HSE run on HfZrO4 (space group Pc), C on O's site next to interstitial H, on the O site with 1 Hf + 2 Zr neighbours at a mean 2.11 Å, net spin 0 μB at charge +1 and 1 μB at charge 0 (remark: a lower electronic state was found; one charge is never the lowest (negative U); such energies were too low in their lab check) finished: E_opt (vertical), electron photoionization to the conduction band from charge 0 = 4.90 eV
r²SCAN run on monoclinic HfO2 (space group P21/c), Si on Hf's site next to a vacancy of O, on the O site with 3 Hf neighbours at a mean 2.08 Å, net spin 0 μB at charge +2 and 1 μB at charge +1 (remark: one charge is never the lowest (negative U); such energies were too low in their lab check) finished: E_opt (vertical), electron photoionization to the conduction band from charge +1 = 2.50 eV
DD-r2SCAN run on m-ZrO₂, Ba incorporated on the Zr sublattice (Ba(Zr)), net spin 0 μB at charge 0 and 1 μB at charge -1 (remark: one charge is never the lowest (negative U); the host also self-traps holes; such values missed their lab check) finished: Franck-Condon photoionization energy for hole release from charge 0 = 5.88 eV
r²SCAN run on alpha-Al₂O₃ (space group R3̄c), F incorporated on the O sublattice (F(O)), net spin 0 μB at charge +1 and 1 μB at charge 0 (remark: one charge is never the lowest (negative U); one charge would lose its carrier to a band; such energies were too low in their lab check) finished: E_opt (vertical), electron photoionization to the conduction band from charge 0 = 2.45 eV, vertical photoluminescence energy for hole capture at charge 0 = 4.70 eV